CsAg(NO3)F in P-6m2, no. 187 was studied in r2SCAN, where its bulk modulus equals 32 GPa.
Cu3Fe8AlO16 in P-4m2, no. 115 was studied in r²SCAN+U, where its shear modulus equals 50 GPa and its Young's modulus equals 138 GPa.
CuNi3O4 in Cmmm was studied in r²SCAN+U (remark: the magnetic order is undecided), where its magnetic moment equals 0.00 μB/atom.
Y3FeNi in C2/m was studied in r2SCAN, where its bulk modulus equals 54 GPa.
LaVP2 in C2/c, no. 15 was studied in r²SCAN+rVV10, where its density equals 5.07 g/cm³, its energy above competing phases equals 63 meV/atom, its cohesive energy equals 5.38 eV/atom and its states at Fermi level equals 0.21 per eV per atom.
ZrNb3Fe8 in P3m1, no. 156 was studied in r2SCAN, where its density equals 8.05 g/cm³, its energy above competing phases equals 16 meV/atom, its cohesive energy equals 5.25 eV/atom and its states at Fermi level equals 0.84 per eV per atom.
A (112)-oriented surface of Sc5Co4Pd6Al4Sb in I-4, no. 82 was studied in r2SCAN, where its surface energy equals 1.72 J/m2.
SrCo2GeO6 in R-3c was studied in r²SCAN+U, where its density equals 5.09 g/cm³ and its energy above competing phases equals -17 meV/atom.
Within r2SCAN, Cr5CoGa3 in I4mm, no. 107 (remark: the magnetic order is undecided) is found to have a magnetic moment of 0.00 μB/atom.
Hg2Zn3O5 in P-3m1 was studied in r²SCAN+rVV10, where its volume equals 11.2 Å³/atom.
Within r²SCAN+rVV10, AuTaSbS5 in P-1, no. 2 is found to have an energy above competing phases of 60 meV/atom.
Within HSE06, Ta2NbO8 in P2, no. 3 is found to have a computed least direct gap of 4.29 eV.
A (001)-oriented surface of Mg3GaN3 in P2/m, no. 10 was studied in r2SCAN, where its surface energy equals 0.84 J/m2.
Al2HfS5 in R3m was studied in r²SCAN+rVV10, where its magnetic moment equals 0.00 μB/atom.
Ti3AlP4 in P3m1, no. 156 was studied in r²SCAN+rVV10, where its formation energy equals -1.11 eV/atom.
PtZrIrS5 in P2/m, no. 10 was studied in r²SCAN+rVV10, where its density equals 6.80 g/cm³, its energy above competing phases equals 65 meV/atom, its cohesive energy equals 5.32 eV/atom and its states at Fermi level equals 0.03 per eV per atom.